Formula & Space group & System & Functional & Remark & Result \\
\hline
BaCa$_{2}$NP & P4/mmm & under 3 GPa & GGA-PBEsol & - & mean atomic volume 23 Å³/atom \\
SnSeO & P3$_{1}$ & - & DFT-LDA & - & calculated minimum direct band gap 1.229 eV \\
MoReS$_{2}$Te$_{2}$ & Cm & - & r²SCAN+D3(BJ) & - & length of lattice vector a 27.31 Å; lattice constant b 3.264 Å; unit cell dimension c 5.910 Å; density ρ 7.738 g/cm³; mean nearest-neighbour distance 2.491 Å; lattice angle β of the conventional cell 101.5 degrees \\
MgCdRh8Zn4Si2 & I4/mmm & - & SevenNet-l3i5 (machine-learned potential) & - & ΔE$_{f}$ -0.6 eV atom⁻¹ \\
In$_{3}$BN$_{2}$P$_{2}$ & P3m1 & under 1.5 GPa & r²SCAN+D3(BJ) & - & DOS within ~0.2 eV of E$_{F}$ 0.079 states/eV per atom \\
LaFeCuAl$_{5}$ & Imm2 & - & MACE-MPA-0 (machine-learned potential) & - & lowest zone-centre optic mode frequency (negative when imaginary) 86.01 1/cm \\
TiInF$_{6}$ & R$\bar{3}$ & - & GGA-PBEsol & doubtful & length of lattice vector a 5.323 Å \\
Y$_{2}$Ir$_{4}$InGe$_{3}$ & P$\bar{4}$m2 & - & PET-OMat-S (machine-learned potential) & - & mean atomic volume 19 Å³/atom \\
Mn$_{2}$STe & I$\bar{4}$2d & - & r²SCAN+rVV10 & not the ground state & magnetic moment per atom 2.5 μB per atom \\
Mg$_{4}$Hg$_{2}$SeTe$_{5}$ & Cm & - & GGA-PBEsol & - & mean atomic volume 33 Å³/atom \\
ScMnCl5 & C2/c & spins 90° spiral & GGA-PBEsol & - & mean nearest-neighbour distance 2.364 Å \\
CsRbSn$_{2}$O$_{3}$ & R$\bar{3}$m & +2.4% shear deformation between [1$\bar{1}$00] and [0001] & WC & - & calculated minimum direct band gap 1.087 eV \\
Na$_{3}$CrH$_{6}$ & C2/m & - & HSE & - & mean atomic volume 11 Å³/atom \\
VCuZn2 & P4/mmm & - & DFT-LDA & not the ground state & magnetic moment per atom 0.0 μB per atom \\
Ba$_{2}$SrS$_{3}$ & P$\bar{3}$m1 & - & GGA-PBEsol & - & K$_{0}$ 48 GPa \\
Hf$_{3}$Zr$_{3}$Ta$_{2}$N$_{2}$ & Fmmm & - & PET-OMAD-S (machine-learned potential) & - & K$_{0}$ 152 GPa \\